First-principles data

Task: estimate the PBEsol result for the Ni-Au-In compound Ni₂AuIn (P4/mmm, tetragonal).
Answer: lowest optical phonon at the zone centre (negative if imaginary) 102.0 cm⁻¹, resistivity from phonons at 300 K (in the basal plane) 13.08 μΩ cm, resistivity from phonons at 300 K (along c) 8.352 μΩ cm, electron-phonon coupling constant λ 0.112 and electrons' mean free path at 300 K 20.18 nm

Task: estimate the r2SCAN result for MgZn3O4 (Amm2).
Answer: lowest optical phonon at the zone centre (negative if imaginary) 59.51 cm⁻¹, mean lattice thermal conductivity at 300 K 21.59 W/(m K) and mean lattice thermal conductivity at 300 K with a single isotope of each element 22.78 W/(m K)

Q: What does r2SCAN give for Si7C (Pm) (on the lattice of Ge7C)?
A: The lowest optical phonon at the zone centre (negative if imaginary) is 125.6 cm⁻¹.

Q: What does MACE-MPA-0 (machine-learned potential) give for the Mg-La-Al compound Mg₃LaAl₈ (P3m1, trigonal)?
A: The lowest optical phonon at the zone centre (negative if imaginary) is 95.58 cm⁻¹.

Q: What does r2SCAN give for AlN₃SiZn (P2₁, monoclinic)?
A: The lowest optical phonon at the zone centre (negative if imaginary) is 156.3 cm⁻¹.

Task: estimate the PBEsol result for AsBi₂Nb₂Ta (Imm2, orthorhombic).
Answer: lowest optical phonon at the zone centre (negative if imaginary) 27.74 cm⁻¹

Task: estimate the r2SCAN result for Heusler Co₂GeTi ((110) plane strained biaxially by +1%).
Answer: lowest optical phonon at the zone centre (negative if imaginary) 205.0 cm⁻¹

Q: What does HSE03+SOC give for CsSnFBr2 (P21/m) (at 3 GPa)?
A: The lowest optical phonon at the zone centre (negative if imaginary) is 38.00 cm⁻¹.